Computed values

| Formula | Space group | Case | Functional | Remark | Result |
|---|---|---|---|---|---|
| SnMg$_2$Ge$_2$O$_8$ | C2/m | - | MACE-MPA-0+D3(BJ) (machine-learned potential) | - | volume 11 Å³/atom |
| NbTa$_4$C$_4$ | I4/m | substitutional B on the C site, substitution level 1/16 | r2SCAN | - | substitution energy 0.3 eV |
| GaSb (gallium antimonide) | R$\bar{3}$m | (10$\bar{1}$1) surface, slab thickness = 11.1 Å | PBEsol | - | surface energy 0.9 J/m2 |
| WMoS3Se | Pm | sheet, 1 layer | rev-vdW-DF2 | doubtful | ionization energy 6.1 eV |
| Co$_3$VZr$_2$ | R$\bar{3}$m | - | PET-OMat-S (machine-learned potential) | - | formation energy -0.3 eV/atom |
| Ga$_2$PdPt$_3$Y$_2$ | P3m1 | neutral Y on the Pt site (next to 3 Ga, 1 Pd, 3 Pt and 4 Y), relative to the pure elements, supercell of 32 atoms | r2SCAN+SOC | doubtful: it includes the strain energy of another functional's geometry | formation energy 2.2 eV |
| Al$_3$Zn | C2/m | - | r2SCAN | - | density of states within about 0.4 eV of the Fermi level 0.350 states/eV per atom |
| BiSnAuAg$_4$Sb | I2$_1$2$_1$2$_1$ | - | LDA | - | density of states within about 0.4 eV of the Fermi level 0.363 states/eV per atom |